DFT results

r²SCAN gives stannite Cu2CdGeTe4 (-0.8% uniaxial strain parallel to [001]) an elastic strain energy of 0.214 meV/atom and a stress along the uniaxial loading direction (positive for tension) of -0.298 GPa.

HSE predicts that BaAlGeF (space group #129) has a lowest optical phonon frequency at Γ (imaginary shown as negative) of 55.30 cm-1.

GGA-PBEsol gives ordered Co2NiAl2.5In0.5 (space group #139) a volume per atom of 12.0 Å³/atom.

r2SCAN+D3(BJ) predicts that VSn3Se8 (space group P2/m) has a DOS within ~0.4 eV of EF of 0.353 states/eV per atom, a spin polarization near the Fermi level of 47.01 % and a largest local magnetic moment (spin contribution) of 1.427 μ_B.

MACE-MPA-0 (machine-learned potential) predicts that BAl3Sb4 (space group #160) (at p = 1 GPa) (remark: without LO-TO splitting) has a maximum zone-center phonon frequency (no LO-TO splitting) of 460 cm-1.

GGA-PBEsol predicts that InGa2Al3Sb6 (space group #156) (remark: without LO-TO splitting) has a maximum zone-center phonon frequency (no LO-TO splitting) of 321 cm-1.

r²SCAN predicts that CsRb2Ir3S6 (space group Cm) (+2% biaxial strain in the (001) plane) has a volume per atom of 22.3 Å³/atom.

GGA-PBEsol predicts that Ba3LaO4 (space group #12) (under biaxial strain of -4.5% in the (001) plane) has a lowest optical phonon frequency at Γ (imaginary shown as negative) of 81.72 cm-1.

LDA gives NaCuSe (space group #63) (at p = 8 GPa) a theoretical Eg^dir of 1.747 eV.

LDA predicts that GaPbO3 (space group #162) has a ΔHf of -1.51 eV/atom.

r²SCAN predicts that anti-CdCl2-type Y2C (under biaxial strain of +0.8% in the (0001) plane) has a DOS within ~0.2 eV of EF of 0.779 states/eV per atom, a mean magnitude of the group velocity on the Fermi surface of 2.198 10⁵ m/s, an elastic strain energy of 1.741 meV/atom and an average of the two in-plane principal stresses (tension taken as positive) of 1.509 GPa.

GGA-PBEsol predicts that ordered Zn0.75Cd0.25S0.25Te0.75 (space group #8) has a ΔHf of -0.46 eV/atom.

HSE predicts that ordered MgPbSe1.5Te0.5 (space group #8) has a theoretical band-gap energy of 1.55 eV.

LDA gives Al2Ge2O7 (space group #12) a theoretical Eg^dir of 4.164 eV.

GGA-PBEsol predicts that Sn2AsSe (space group #166) (same cell size and shape as Sn2AsTe) (remark: doubtful) has a mean magnitude of the group velocity on the Fermi surface of 6.282 10⁵ m/s.

r2SCAN+D3(BJ) gives ordered As2Se1.5Te1.5 (space group #8) (under biaxial strain of -1% in the (100) plane) a volume per atom of 25.5 Å³/atom.

vdW-DF3-opt1 gives MgBeSi2P4 (space group I-4) a volume per atom of 18.8 Å³/atom.

r²SCAN predicts that Sr2P2O7 (space group #12) (sheared by +3.38% between the [001] and [010] axes) (remark: without LO-TO splitting) has a maximum zone-center phonon frequency (no LO-TO splitting) of 1104 cm-1.

r²SCAN gives PbGe6Si (space group P3m1) a volume per atom of 24.5 Å³/atom.

r²SCAN predicts that MgTiPdIn (space group #216) has a volume per atom of 17.7 Å³/atom.

GGA-PBEsol predicts that Zn2PbO4 (space group #227) (remark: without LO-TO splitting) has a maximum zone-center phonon frequency (no LO-TO splitting) of 592 cm-1.

GGA-PBEsol gives ordered AgNa0.5Li0.5ZnSe2 (space group #21) (remark: without LO-TO splitting) a maximum zone-center phonon frequency (no LO-TO splitting) of 430 cm-1.

PET-OMAD-S (machine-learned potential) predicts that Sc3InAl2N6 (space group #164) has a stiffness matrix element C44 of 109.0 GPa, a Poisson's ratio from the Hill-averaged bulk and shear moduli of 0.254, a longitudinal wave velocity of the polycrystalline aggregate of 8.676 km s⁻¹, a transverse sound velocity vt of the polycrystalline aggregate of 4.986 km s⁻¹ and a Debye temperature derived from elastic moduli of 754.4 K.

r2SCAN+rVV10 gives SnReS2Se2 (space group #187) a DOS within ~0.2 eV of EF of 0.405 states/eV per atom.

GGA-PBEsol predicts that FeMn2Pt2Ni4 (space group Immm) (remark: not the ground state) has a volumetric mass density of 12.24 g/cm3, a mean NN distance of 2.509 Å, a cell parameter a of 3.559 Å, a b of 7.702 Å, a c of 7.830 Å and an average distance from Pt to its 12 nearest neighbors of 2.590 Å.

RPA@r2SCAN predicts that Ca2CdH6 (space group Fm-3m) has a ΔHf of -0.15 eV/atom.

rSCAN gives NaGaGe (space group #194) a me* of 0.39 m_e.

r²SCAN gives TaGeSi (space group #15) a volume per atom of 15.4 Å³/atom.

SevenNet-l3i5 (machine-learned potential) predicts that TiAgCu (space group #107) has a ΔHf of -0.01 eV/atom.

r2SCAN+rVV10 gives HfNb (space group #227) a DOS within ~0.2 eV of EF of 1.541 states/eV per atom and a mean magnitude of the group velocity on the Fermi surface of 4.320 10⁵ m/s.

LDA predicts that InGa2AlAs4 (space group I-4) has a lowest optical phonon frequency at Γ (imaginary shown as negative) of 69.75 cm-1.

GGA-PBEsol predicts that Ca3Hf2ZrSb6 (space group #8) has a ΔHf of -0.73 eV/atom.